With GGA-PBEsol, we obtain for an ordered substitutional alloy with N occupying 1/8 of the As sites in GaAs in F-43m, No. 216 (cell formula Ga8As7N, SG F-43m, charge 0, tensile axis [111], other σij = 0) (remark: the structure may change to another form before the highest stress) a true tensile stress σ at ε = 20.6% of 10.3 GPa, a true tensile stress σ at ε = 21.2% of 10.1 GPa, a true tensile stress σ at ε = 21.9% of 9.82 GPa and a true tensile stress σ at ε = 23.1% of 9.53 GPa. Calculations on a single F atom inserted into amorphous TaN (average over simulation cells, lowest-energy site half occupied, in equilibrium with F2 treated as an ideal gas) with PBEsol on rescaled r2SCAN geometries (remark: not checked against measurements; a most stable site has a host atom moved to another place, and a lower one may have been missed; a learned potential made the glass) yield a decimal logarithm of the gas-phase pressure in bar at 25 °C of -119.3, a decimal logarithm of the gas-phase pressure in bar at 100 °C of -93.6 and a decimal logarithm of the gas-phase pressure in bar at 400 °C of -48.2. With RPBE//rev-vdW-DF2, we obtain for the reaction Si2H6* + F* → SiH3SiH2* + HF* on Ru/Si-terminated CsCl-type RuSi(110) precovered with 12.3 F per nm² (surface cell area 0.97 nm²) (remark: the layer has a lower arrangement that the search missed; the surface itself rearranges; the layer rearranges into a lower form than its reference; may include a further rebuilding of the surface; only an estimate, as no saddle converged; it binds differently on the clean surface) a TS energy shift, covered minus clean surface, gas-referenced of 3.27 eV. With rev-vdW-DF2, we obtain for Al(dmap)Cl adsorbed on Al-terminated Ni2Al3(10-11) (dmap: 1-dimethylamino-2-propoxide) a net atoms-in-molecules (AIM) charge of the adsorbate of -0.73 e, an adsorption-induced work function change at a coverage of one adsorbate per 1.21 nm² of -1.20 eV and a highest harmonic wavenumber of the adsorbate of 3055 cm⁻¹.